Simulation summary

DFT-r2SCAN run on GaAu₄Ca₅ (P4/mmm) finished: elastic constant (C11) = 82.3 GPa, elastic constant (C12) = 37.7 GPa, elastic constant (C13) = 39.3 GPa, elastic constant (C33) = 76.6 GPa, elastic constant (C44) = 27.8 GPa, elastic constant (C66) = 28.2 GPa
DFT-r2SCAN run on AuCo₃Zr₆Hf₂ (C222) finished: elastic constant (C11) = 132 GPa, elastic constant (C12) = 72.8 GPa, elastic constant (C13) = 73.5 GPa, elastic constant (C22) = 185 GPa, elastic constant (C23) = 125 GPa, elastic constant (C33) = 169 GPa
DFT-r2SCAN run on Zr6FeAs2 (P-62m) finished: elastic constant (C11) = 207 GPa, elastic constant (C12) = 89.5 GPa, elastic constant (C13) = 90.8 GPa, elastic constant (C33) = 148 GPa, elastic constant (C44) = 79.9 GPa
r2SCAN+U run on FeO (C2/m) finished: elastic constant (C44) = 81.9 GPa, elastic constant (C55) = 60.2 GPa, elastic constant (C66) = 46.8 GPa, elastic constant (C15) = 62.7 GPa, elastic constant (C25) = 25.3 GPa, elastic constant (C35) = 40.9 GPa
DFT-r2SCAN run on AlCu₂La₂ (Immm) finished: elastic constant (C44) = 15.7 GPa, elastic constant (C55) = 16.8 GPa, elastic constant (C66) = 31.0 GPa
DFT-r2SCAN run on Al₄NiY (Cmcm) finished: elastic constant (C11) = 192 GPa, elastic constant (C12) = 44.3 GPa, elastic constant (C13) = 75.3 GPa, elastic constant (C22) = 198 GPa, elastic constant (C23) = 57.9 GPa, elastic constant (C33) = 155 GPa
r2SCAN+rVV10 run on C10H13BiCl2O2 (P-1) finished: elastic constant (C44) = 7.7 GPa, elastic constant (C55) = 4.9 GPa, elastic constant (C66) = 6.9 GPa, elastic constant (C14) = 0.4 GPa, elastic constant (C15) = 0.5 GPa, elastic constant (C16) = -0.3 GPa
DFT-r2SCAN run on Au₆Mg₁₂Ba (R-3m) finished: elastic constant (C11) = 77.7 GPa, elastic constant (C12) = 38.4 GPa, elastic constant (C13) = 31.4 GPa, elastic constant (C33) = 59.3 GPa, elastic constant (C44) = 22.4 GPa, elastic constant (C14) = -9.4 GPa